Calculated properties

Crystal; Symmetry; Method; Remark; Alloy formation enthalpy from the P2/c parent compounds HfCl4 and ZrCl4 [meV per atom]
ordered Hf0.5Zr0.5Cl4; P2; r2SCAN+rVV10; doubtful: it includes the strain energy of another functional's geometry; -0.129